Simulation summary

At the DD-r2SCAN level, the F interstitial in indium gallium zinc oxide (InGaZnO4) (No. 10) (cation-ordered structure, lowest-energy configuration for each charge state) (remark: the same atoms are lower as another defect; not checked against measurements) shows a relaxation volume for q = +1, EF at the VBM of 13.1 Å3 and a relaxation volume at charge +1, Fermi level at the bottom of the conduction band of 16.8 Å3. At the G0W0@r2SCAN + r2SCAN relaxation energies level, Ga-site Sb in gallium aluminum nitride (GaAl7N8) (No. 8) (alloy with an ordered atomic arrangement) (remark: an unsure finite-size correction; a charge may not be stable; the host's gap may be too narrow; not converged with the cell's size; not checked against measurements) shows a (+/2+) CTL above the VBM of 3.43 eV.